orthorhombic BiGaO$_{3}$ (#26) by DFT (r2SCAN) -> cell volume per atom 13 Å³/atom
monoclinic HfZr$_{2}$Pt$_{2}$Se$_{10}$ (#12) by PET-MAD-S 1.6+D3(BJ) (machine-learned potential) -> cell volume per atom 24 Å³/atom
monoclinic NaFeO$_{2}$ (#7) by r2SCAN-L -> largest atomic spin magnetic moment 3.603 μB; vs observed: NaFeO2 (β, Pna21): ordered moment 4.2 μB (for Fe, 290 K)
monoclinic BaPt$_{2}$GeBi (#11) by PET-MAD-S 1.6 (machine-learned potential) -> incompressibility 79 GPa
monoclinic Sc$_{2}$AlNbO$_{7}$ (#8), neutral oxygen vacancy (site 2 of 5), 33-site supercell by hybrid DFT (HSE06) -> maximum host-atom displacement 0.164 Å
ordered Hf$_{0.8}$Ti$_{0.2}$S$_{0.2}$Se$_{1.8}$, neutral hafnium vacancy (site 1 of 4) in a sheet, 30-site supercell by PBEsol+SOC (remark: doubtful: the moment doesn't fit the electron count, so bands are partly filled on this k-mesh) -> net spin magnetisation per cell 0.661 μB, largest atomic spin magnetic moment 0.300 μB, largest absolute orbital contribution to an atom's magnetic moment 0.010 μB
trigonal RbFeO$_{6}$I(11-20) (#149), t$_{film}$ = 10.1 Å by hybrid DFT (HSE06) -> total magnetic moment per atom 0.3 Bohr magnetons per atom
tetragonal SrPbSe$_{2}$ (#123) by DFT (PBEsol) (remark: without LO-TO splitting) -> highest-frequency Γ mode without LO–TO splitting 156 cm⁻¹